Computed values

We ran r²SCAN on the Ti–O complex (Ti_Hf–Oᵢ) in monoclinic hafnium oxide in P2₁/c (q = 0, 3-fold coordinated O site, host O–Hf bond lengths 2.04–2.14 Å) and found that its q_Bader(O) for one atom 2.6 Å from the defect center is -1.19 e, its q_Bader(Hf) for one atom 2.6 Å from the defect center is 2.64 e, its q_Bader(O) for one atom 3.0 Å from the defect center is -1.28 e, its q_Bader(O) for one atom 3.2 Å from the defect center is -1.31 e, its q_Bader(O) for one atom 3.3 Å from the defect center is -1.32 e and its q_Bader(O) for one atom 3.4 Å from the defect center is -1.35 e.
We ran r2SCAN on r2SCAN+rVV10 geometries on a surface O atom (bonded to Al, and to Ta of the adsorbate; level with the adsorbate-free surface's top heavy atom) beside intact adsorbed TaCl5 on a-Al₂O₃ (7.2 OH/nm²) (surface coverage 0.90 nm⁻²) (remark: one small patch, and a learned potential made the glass; the surface is metastable, as it has a lower form; a bond of the surface opens) and found that its ground-state Bader charge of O is -1.27 e and its Bader charge on core-ionised O, counting the hole's positive charge is -0.78 e.
We ran r²SCAN on interstitial F in alpha-quartz SiO2 in P3221 (charge +1, atom: O with 1 F at 1.47 Å and 2 Si at 1.79 Å, 1.5 Å from the defect) (remark: metastable, as the same atoms form a lower defect; a lower, rearranged state exists) and found that its ground-state Bader charge of O is -0.81 e.
We ran r²SCAN on O-site As (As_O) in monoclinic zirconia in P2₁/c (charge +1, on the O site with 3 Zr at 2.05 to 2.16 Å, atom: O with 1 As at 1.97 Å and 3 Zr at 2.13 to 2.35 Å, 2.0 Å from the defect) and found that its ground-state Bader charge of O is -1.27 e and its change in O Bader charge relative to the perfect crystal is 0.03 e.
We ran r²SCAN on a gallium–oxygen divacancy (V_Ga–V_O) in IGZO in P2/m (row-ordered Ga/Zn, charge state -1, at the O site coordinated by 2 Ga (1.88–2.15 Å) and 2 Zn (1.97 Å)) and found that its average Bader charge of 2 O atoms 2.4 Å from the defect center is -1.25 e, its q_Bader(Ga) for one atom 2.7 Å from the defect center is 1.86 e, its q_Bader(O) for one atom 2.7 Å from the defect center is -1.26 e, its average Bader charge of 2 Zn atoms 2.7 Å from the defect center is 1.29 e, its q_Bader(O) for one atom 2.8 Å from the defect center is -1.26 e and its average Bader charge of 2 O atoms 3.0 Å from the defect center is -1.29 e.
We ran r2SCAN on r2SCAN+rVV10 geometries on an O atom (in H2O, which has no bond to the surface; bonded to 2 H) of reacted H2O2 (split into H2O (with no bond to the surface) and O (on Si)) on (111) face of silicon in which each topmost atom carries one CH₃ (surface coverage 0.87 nm⁻²) (remark: other products may be lower) and found that its ground-state Bader charge of O is -1.24 e.
When P on Zn's site in wurtzite ZnO in P63mc (charge +3, atom: O with 1 P at 1.57 Å and 1 Zn at 2.25 Å, 1.6 Å from the defect) is calculated with r²SCAN, the ground-state Bader charge of O is -1.49 e and the change in O Bader charge relative to the perfect crystal is -0.22 e.